gas-phase reaction [Zn(OMe)2]2 → 2 Zn(OMe)2
functional: a collision-limit estimate on CCSD(T)//PBE0-D3(BJ)
remark: not checked against measurements
log10 of an upper bound on the high-pressure rate constant in s⁻¹ (200 °C): -2.4
log10 of an upper bound on the high-pressure rate constant in s⁻¹ (300 °C): 1.2
log10 of an upper bound on the high-pressure rate constant in s⁻¹ (400 °C): 3.8

SiH3SiH2SiH2 adsorbed on the (110) facet of tetragonal-phase MoSi2 terminated by molybdenum and silicon
functional: optB88-vdW//rev-vdW-DF2
remark: the same calculation in rev-vdW-DF2 missed its lab check; a bond is so stretched that an adsorbate may be little more than its pieces
formation energy (against SiH4(g) and H2(g)): -2.50 eV

Cl-covered Si(100)-p(2×1) with all dimers doubly occupied (one Cl per dimer Si), surface Si atom (bonded to 3 Si, and to N of the adsorbate; 1.7 Å below the adsorbate-free surface's top heavy atom) beside reacted Zr(NMe2)4 (split into C6H18ClN3Zr (with Cl from the slab, with no bond to the surface) and C2H6N (on Si)), adsorbed at a surface density of 0.85 × 10¹⁴ per cm²
functional: PBEsol ΔSCF on r²SCAN+rVV10 geometries
remark: its lab check passed, but had no case like this; other products may be lower
core-level Si 2p3/2 binding energy (from the vacuum level of the adsorbate-free surface, calibrated to one measured line): 105.66 eV
core-level Si 2p3/2 binding-energy shift (relative to the substrate's own line): 0.65 eV

Cu in place of one Al atom in the top plane of the Al/Rh-terminated RhAl(110) surface
functional: RPBE on rescaled rev-vdW-DF2 geometries
remark: the same calculation in rev-vdW-DF2 missed its lab check on pure metals
substitution energy (Cu taken from solid Cu, Al returned to solid Al): 1.72 eV
segregation energy (from the like site 4.3 Å deep, negative if this site is favored): -0.05 eV